| Crystal | Symmetry | System | Method | Result |
|---|---|---|---|---|
| CoIr$_2$NiSi$_4$ | No. 6 | pressurized to 12 GPa | DFT-PBE | density of states within about 0.2 eV of the Fermi level 0.398 states/eV per atom |
| CsCl-type ZrRu | - | - | vdW-DF-cx | density of states within about 0.2 eV of the Fermi level 0.301 states/eV per atom; shear modulus (Hill average) 85.60 GPa; Young's modulus (Hill average) 224.5 GPa; elastic constant C11 353.8 GPa; elastic constant C12 120.5 GPa; elastic constant C44 69.45 GPa |